Calculated properties

Mn at the Σ3 (112) symmetric tilt boundary with a [1-10] tilt axis in fcc rhodium, substitutional solute on the Rh site, 2.83 atoms nm⁻² | DFT-LDA (remark: the solute's site lies off the boundary plane) | local magnetic moment on the Mn solute: 2.77 Bohr magnetons